When the (102) surface of WSi2 [I4/mmm] (outer planes as cut: Si/W/Si/Si at depths of 0.0/0.4/0.8/1.2 Å, axes: 3.2 × 3.2 × 7.9 Å) is calculated with r2SCAN+rVV10//rev-vdW-DF2 (remark: not checked against measurements), the surface energy σ is 2.80 J m⁻².

When ion-pair production in the gas phase (e + SnF(OH)₂ → SnF(OH)⁺ + OH⁻ + e) is calculated with PBE0-D3(BJ)//ωB97X-D3(BJ) (remark: not checked against measurements), the E_th (thermochemical, 0 K) is 10.18 eV.

We ran DFT-HSE06 on Cu at a substitutional site (Cu_Ge) in diamond-cubic Ge and found that its minimum Cu–Ge interatomic distance in charge state -1 is 2.29 Å, its displacement of Cu from the lattice site in charge state -1 is 0.02 Å, its minimum Cu–Ge interatomic distance in charge state -2 is 2.29 Å, its displacement of Cu from the lattice site in charge state -2 is 0.03 Å, its minimum Cu–Ge interatomic distance in charge state -3 is 2.27 Å and its displacement of Cu from the lattice site in charge state -3 is 0.08 Å.

When the gas-phase reaction Cu(acac)(OH2) → Cu(acac) + H2O (acac: acetylacetonato) is calculated with r2SCAN-D4//PBE0-D3(BJ) (remark: this method missed its lab check), the ΔH_diss(298 K) of the bond is 76.3 kJ/mol.

We ran rev-vdW-DF2 on the reaction TiBr* + H* → Ti* + HBr* on Al-terminated Al₃Ti(110) (remark: this method missed its lab check; the program warned about an electronic state; a lower minimum lies just before the saddle; the saddle is mainly another motion than the bond's breaking) and found that its activation energy relative to the separately adsorbed reactants is 2.44 eV.

We ran r2SCAN+rVV10 on a shorted capacitor of tetragonal (P4mm) BaTiO3 (001) between Pt(001) electrodes (17 cation planes thick, ending in TiO2, at -3% biaxial strain, fcc Pt strained to fit the film, abrupt single-domain model) (remark: not checked against measurements) and found that its min. principal electrode strain for lattice matching to the film (tensile > 0) is -2.3 % and its maximum in-plane principal strain applied to the electrode to match the film (positive for tension) is -2.3 %.

We ran r2SCAN+rVV10 on fluorinated ZrO₂(1̄11) (monoclinic, rearranged, with F) following O → 2 F substitution at 1.5 sites/nm² (1.33 nm² supercell) (remark: a rebuilt layer, which a real surface needn't reach; from a provisional projection) and found that its mean ICOHP of the intact back bonds to F before the modification (lifted surface Zr bonded to 2 F of the added atoms) is -3.48 eV and its mean ICOHP of the intact back bonds to F after the modification (lifted surface Zr bonded to 2 F of the added atoms) is -4.09 eV.

When the aqueous cleavage of the Ga-O bond of Ga(OH)2(H2O)-OIn(OH)2(H2O) (a cluster model of an oxide of In, Ga, Zn or Sn, such as IGZO or ITO) by HF2⁻ (3 added explicit waters, c(etchant) = 1 mol/L, via initial addition of the new group to the metal) is calculated with ωB97M-V/SMD//B3LYP-D4 (remark: this method missed its lab check; rough, as its top isn't a saddle; the metal has fewer neighbors than in many solids, so may react far more easily than its film; the metal may hold too few waters; ωB97M-V's barriers on metals are below measured ones; forms with a further bridge, which can be much lower, were left out), the contribution of the gas-phase electronic energy to Δ‡G at T = 25 °C is -2.2 kJ/mol, the implicit solvation contribution to the free energy barrier at 25 °C is 31.5 kJ/mol, the ΔZPVE term in ΔG‡ (25 °C) is -5.6 kJ/mol, the ΔH_therm contribution to ΔG‡(25 °C) is 0.7 kJ/mol and the -TΔS term in the Gibbs free energy barrier at 25 °C is -4.2 kJ/mol.

When the reaction Al(acac)(CH3)2* → Al(acac)(CH3)* + CH3* on Co(0001) (acac: acetylacetonate) is calculated with RPBE//rev-vdW-DF2 (remark: no saddle, as the path falls straight to the products; the reactant is unbound in this method, so this means little), the barrier along the proposed path, relative to the adsorbed reactant is 0.12 eV.

We ran PBE0-D3(BJ)//ωB97X-D3(BJ) on gaseous Co(allyl)(CO) (name: (allyl)(carbonyl)cobalt) (remark: not checked against measurements) and found that its vertical ionization energy is 7.08 eV, its adiabatic IE is 6.92 eV, its vertical electron affinity is 0.48 eV and its adiabatic electron affinity (AEA) is 0.99 eV.

When the band of the bend of SiH bonded to Ge and two Si (mixed with the bend of SiH bonded to three Si; 2 modes per cell) at the reacting site after the step Cl* + H* → HCl(g) (at two bonded surface atoms (Si-Cl and Ge-H)) on H/Si(110) (H-capped everywhere but the reacting site) (1.3 nm² surface cell) is calculated with DFT-PBEsol (remark: the product may have lower forms), the intensity-weighted band centre (harmonic) is 578 cm⁻¹.

When a substitutional C impurity at the Si site complexed with interstitial H (C_Si–Hᵢ) in β-N₄Si₃ (net magnetization 1 μB (q = 0), 0 μB (q = -1), metastable geometry for q = 0) is calculated with DFT-HSE06 (remark: it has rearranged away from the named sites; one charge is never the lowest (negative U); such values missed their lab check), the reorganization energy in charge state 0, from the optimized geometry of charge state -1 is 0.88 eV, the Huang–Rhys factor in charge state 0, starting from the geometry of charge state -1 is 11, the ħΩ (charge 0, 0/-1 configuration coordinate) is 71 meV, the reorganization energy in charge state -1, from the optimized geometry of charge state 0 is 0.95 eV, the Huang–Rhys factor in charge state -1, starting from the geometry of charge state 0 is 11 and the ħΩ (charge -1, 0/-1 configuration coordinate) is 79 meV.